Computed values

At the RPBE-D3//r²SCAN+rVV10 level, Sn(OtBu)4 adsorbed on α-cristobalite SiO2(101) with 4.9 single silanols per nm² (coverage 0.61 per nm², intact) (remark: the same calculation in r2SCAN+rVV10 missed its lab check) shows an E_ads (negative for stable adsorption) of -1.12 eV.